* Nb3TeIBr3Cl3 (space group Cm): r2SCAN, static, by perturbation theory maximum static SHG coefficient for parallel polarizations 281.73 pm/V, static powder d_eff 118.03 pm/V